Computed values

crystal	symmetry	case	theory	total spin magnetic moment of the cell [μB]
Rb$_4$AuICl$_2$	P2/m, no. 10	Te on the Cl site (Te$_\text{Cl}$) (site 2 of 2), 1 out of 8	N12	1.003